As₂CaK₂O₇ (P2₁/c)
functional: r2SCAN meta-GGA
hole effective mass mh* at 5° from the (100) normal: 7.8 m_e
m*h,b: 8.9 m_e
hole eff. mass (5° from c): 23 m_e

CoIn₃Y₈ (P6₃mc)
functional: r2SCAN meta-GGA
magnetic moment per atom: 0.0 μB per atom

BiSe₄Tl₅ (C2/m)
functional: r2SCAN+rVV10
first-neighbor distance r(Bi–Se): 2.92 Å
first-neighbor distance r(Tl–Se): 2.95 Å

MgCr2O(PO4)2 (Pnma)
functional: r2SCAN+U
valence-band effective DOS at 300 K: 7e+20 cm^-3
ΔE to next VB (same spin): 0.00 eV
energy distance to the opposite-spin VBM: 1.60 eV